| Compound | Space group | Case | Method | Remark | Surface energy [J/m2] |
|---|---|---|---|---|---|
| intermetallic IrAu8(110) slab | I4/mmm | 6.1 Å film | DFT-LDA | doubtful: it includes the strain energy of another functional's geometry | 1.76 |
| intermetallic RhAuSn2(10-10) slab | P-3m1 | 10.8 Å film | vdW-DF3-opt2 | doubtful: it includes the strain energy of another functional's geometry | 1.03 |
| intermetallic La2PtPd2(100) slab | Immm | 12.4 Å film | vdW-DF3-opt2 | doubtful: it includes the strain energy of another functional's geometry | 1.34 |
| LuB12 | Fm-3m | (001) surface, 3.7 Å film | PET-OMat-S (machine-learned potential) | - | 3.28 |